Computed values

α-cristobalite SiO2(101) with 2.4 OSiMe3 and 2.4 OH per nm², reaction O-H* + HfCl4 → O-HfCl3* + HCl (first ligand exchange), 1.63 nm² cell; RPBE//r2SCAN+rVV10 (remark: not checked against measurements); reactant adsorption energy (negative if bound): 1.27 eV; reaction energy ΔE, separated reactants → separated products: 1.40 eV; reaction energy ΔE, separated reactants → adsorbed products (before desorption): 1.75 eV; E_des (product): -0.35 eV
chlorine-terminated Si(001)-2×1 surface with SB steps in the rebonded configuration, reaction GeH2(g) + Cl* → GeH2Cl* (insertion in a surface bond) at a surface Si atom that is rebonded to a step, 4.73 nm² simulation cell; HSE06-D3(BJ)//r2SCAN+rVV10 (remark: not checked against measurements); reactant adsorption energy (negative if bound): -1.41 eV; ΔE_rxn from the separated reactants to the product: -2.07 eV